Calculated properties

PBEsol predicts that PtHfS4 [P2/m] (remark: doubtful: it includes the strain energy of another functional's geometry) has a ΔEf of -0.92 eV per atom.

LDA gives SnGeSeTe [Pm] (remark: doubtful: it includes the strain energy of another functional's geometry) a ΔEf of -0.19 eV per atom.

PBEsol predicts that Cr2Ti5HfN8 [I4/mmm] (remark: not the ground state) has a ΔEf of -1.59 eV per atom.

PET-MAD-S 1.6+D3(BJ) (machine-learned potential) gives In2SeS [R3m] a ΔEf of -0.71 eV per atom.

PET-OMat-S (machine-learned potential) predicts that Hf6ZrTiN8 [Fm-3m] has a ΔEf of -1.80 eV per atom.

PET-MAD-S 1.6 (machine-learned potential) gives CdIn [Cmmm] a ΔEf of 0.02 eV per atom.

r2SCAN predicts that GaAl5As4Sb2 [Cm] has a ΔEf of -0.47 eV per atom.

SevenNet-0 (machine-learned potential) predicts that Ti2SrBaO6 [P4mm] has a ΔEf of -3.16 eV per atom.

PET-OMat-S (machine-learned potential) gives Sn3GeTe2Se2 [Cm] a ΔEf of -0.30 eV per atom.

r2SCAN gives Fe3Th [R-3m] (remark: doubtful: it includes the strain energy of another functional's geometry) a ΔEf of 0.08 eV per atom.

LDA gives Ni2GeSi [Pmc21] (remark: doubtful: it includes the strain energy of another functional's geometry) a ΔEf of -0.41 eV per atom.

SevenNet-l3i5+D3(BJ) (machine-learned potential) predicts that Cd3F2Br4 [I4/mmm] has a ΔEf of -1.28 eV per atom.